DFT (r2SCAN) predicts that the Mn_Si substitution at the CSL Σ5 (210)[001] symmetric tilt boundary in CaF2-structured NiSi$_{2}$ (Si substitutional site, 1.3 Å off the boundary plane, 1 solute/1.30 nm²) (remark: not checked against measurements) has a segregation energy from a substitutional site in bulk NiSi2 (negative if bound) of 0.13 eV.
DFT (r2SCAN) gives Cu substituting for Ni at the coincidence interface of Si-terminated NiSi$_{2}$(111) with N-terminated TiN(111) (substituting on the most open Ni site, one solute atom per 0.88 nm², matched at 7:12 surface cells, rotated by 10.9°, TiN strained by -2.8% and -2.8%) (remark: not checked against measurements; an idealized interface, with no sites tried inside the TiN) a segregation energy from a substitutional site in bulk NiSi2 (negative if bound) of -0.95 eV.